## InScO3 (R32), neutral Sc-on-In antisite, 40-atom cell, from the pure elements
DFT-PBE results
formation energy: -5.0 eV

## Ta3WMo2 (Amm2), neutral Ta-on-Mo antisite (8-fold site), 24-atom cell, from the pure elements
DFT-PBEsol results
formation energy: 0.2 eV

## WMo3Te8 (P-6m2), neutral Te vacancy (site 2 of 4), 36-atom cell, from the pure elements
rVV10 results
formation energy: 2.1 eV

## AlBP2 (R3m), neutral Al vacancy, 28-atom cell, from the pure elements
MACE-MPA-0 (machine-learned potential) results
formation energy: 1.2 eV

## Hf₃ZnN (Cmcm), V_Hf⁰ defect (14-fold site), supercell size: 30 atoms, reference: pure elements
r2SCAN+rVV10 results
formation energy: 3.8 eV

## ordered Sn₀.₈₇₅Si₀.₁₂₅ (P4̄3m), Sn_Si⁰ defect, Sn-rich limit, 32-atom supercell
DFT-PBE results
formation energy: 0.0 eV

## niobium(II) oxide (Pm3̄m), Hᵢ⁰ defect, O-rich limit, 24-atom supercell
DFT-PBE results
remark: doubtful: it includes the strain energy of another functional's geometry
formation energy: -0.2 eV

## GeSb₂S₂Te₂ (R3m), V_Sb⁰ defect (next to 6 Te), supercell size: 28 atoms, reference: pure elements
MACE-MPA-0 (machine-learned potential) results
remark: doubtful: it includes the strain energy of another functional's geometry
formation energy: 0.5 eV

## Cd2SeTe (P2), neutral Te-on-Se antisite (site 2 of 2), 24-atom cell, from the pure elements
DFT (LDA) results
formation energy: 0.4 eV

## TaRuN (P4/nmm), V_Ta⁰ defect, supercell size: 24 atoms, reference: pure elements
PET-OMat-S (machine-learned potential) results
formation energy: 1.6 eV

## open-framework elemental silicon (Si24), V_Si⁰ defect (site 3 of 3), supercell size: 36 atoms, reference: pure elements
DFT-r2SCAN results
remark: doubtful: it includes the strain energy of another functional's geometry
formation energy: 3.8 eV

## Mg₃Sn (Pm3̄m), Sn_Mg⁰ defect, Sn-rich limit, 32-atom supercell
SevenNet-0 (machine-learned potential) results
formation energy: 0.0 eV

## Y₂PCl₃ (P4/mmm), V_P⁰ defect, supercell size: 24 atoms, reference: pure elements
SevenNet-0 (machine-learned potential) results
formation energy: 2.2 eV

## TeO2 (P43212), neutral O vacancy, 24-atom cell, Te-rich
PBE+D3 results
formation energy: 0.9 eV

## simple cubic germanium, Oᵢ⁰ defect, supercell size: 32 atoms, reference: pure elements
MACE-MPA-0 (machine-learned potential) results
formation energy: 0.2 eV

## MnFe₇N₂ (P4/mmm), Fe_N⁰ defect, supercell size: 40 atoms, reference: pure elements
DFT-PBE results
formation energy: 4.3 eV